Sr2BeAs2 (space group Cmc21, no. 36)
functional: PET-OMat-S (machine-learned potential)
volume: 27 Å3/atom

ZrRh2Au (space group P4/mmm, no. 123), at the lattice parameters of ZrRh2Cu
functional: rev-vdW-DF2
theoretical VBM–CBM gap: 0.0 eV

Ta4ZnC2S (space group P-6m2, no. 187)
functional: r2SCAN meta-GGA
near-Fermi-level density of states (DOS, window half-width ≈ 0.2 eV): 0.430 states/eV per atom

TaFe2In (space group Fm-3m)
functional: MACE-MPA-0 (machine-learned potential)
isotropic aggregate V_P: 4.907 km s⁻¹
speed of sound (shear waves, polycrystal): 2.541 km s⁻¹
Debye temperature (elastic): 345.3 K

Cd5OSe4 (space group I-4m2, no. 119)
functional: MACE-MPA-0+D3(BJ) (machine-learned potential)
volume: 26 Å3/atom

MoPt2Au2 (space group P-3m1), -1% uniaxial strain along [1-100]
functional: MACE-MPA-0 (machine-learned potential)
remark: without LO-TO splitting
top zone-centre optical mode: 165 1/cm

Ti3Ta2NbCu3Ru3 (space group Cmm2, no. 35)
functional: optB86b-vdW
near-Fermi-level density of states (DOS, window half-width ≈ 0.4 eV): 0.713 states/eV per atom

Hg7Se5Te2 (space group R-3m, no. 166)
functional: r2SCAN meta-GGA
volume: 25 Å3/atom